First-principles data

With r²SCAN+rVV10, we obtain for Au₂RbBr₇ [C2/c] a V/N of 32 Å³ per atom.
With r2SCAN, we obtain for BaRhF6 [R-3m] a ΔE_f of -2.8 eV per atom.
Calculations on W₂FeRbO₈ [P-3m1] with r2SCAN yield a ΔE_f of -2.2 eV per atom.
Calculations on V₂NaF₆ [P2/c] with r²SCAN+U yield a ΔE_f of -3.1 eV per atom.